Calculated properties

When W3Sc on amorphous HfO2 is calculated with DFT (r2SCAN) (remark: a learned potential made the glass; this method failed a lab check: effective work function on HfO₂), the effective metal work function is 3.564 eV.
We ran DFT (r2SCAN) on Zn3Pt/SiO2 (remark: a learned potential made the glass) and found that its effective metal work function is 3.924 eV, its electrode work function (WF) after interface cleavage is 4.230 eV and its work per unit area to separate the interface without relaxation is 0.249 J/m2.